a BiCa2As(1 1 0) slab in P4/mmm (5.0 Å film) was studied in HLE17, where its work function φ equals 4.2 eV.